Simulation summary

When PdMoWV (No. 99) (P4mm chemical order, 43% hetero-pairs) is calculated with HISS (remark: doubtful: it includes the strain energy of another functional's geometry), the energy difference ΔE with respect to the I4mm ordered configuration is -47.65 meV/atom.

When Cu4W3NbTi4 (No. 2) is calculated with HSE12s (remark: doubtful: it includes the strain energy of another functional's geometry), the energy difference ΔE with respect to the I4mm ordered configuration is 1.402 meV/atom.

We ran DFT-HSE06 on Rh2SrSiGe (No. 8) (remark: doubtful: it includes the strain energy of another functional's geometry) and found that its energy difference ΔE with respect to the I4mm ordered configuration is 2.718 meV/atom.